amorphous InGaZnO4 of low density (4.75 g/cm³), In atom (bonded to 4 O; to 5 O without the defect; 2.49 Å from the defect) at an O vacancy (charge +2; the missing O was bonded to 2 In and 1 Ga; nearest metals In at 1.9 Å, In at 2.5 Å, Ga at 2.7 Å, Ga at 3.4 Å and In at 3.8 Å)
functional: LAK on r2SCAN geometries
remark: such values missed their lab check, which had only other elements; a learned potential made the glass
quadrupole coupling constant C_Q of ¹¹⁵In: -198 MHz